First-principles data

When a rutile-type TiO2–SnO2 superlattice with (001) interfaces (1 and 3 cation planes in turn, stress-free, space group Cmmm, the ideal rutile cell's axes a ≤ b) is calculated with PBEsol on r2SCAN+rVV10 geometries (remark: not checked against measurements), the avg. Sn Born effective charge (BEC, aa component) is 4.34 e, the mean Sn BEC along b is 4.34 e, the mean Born effective charge Z*cc of Sn is 4.81 e, the avg. Ti Born effective charge (BEC, aa component) is 5.63 e, the mean Ti BEC along b is 5.63 e and the mean Born effective charge Z*cc of Ti is 6.49 e.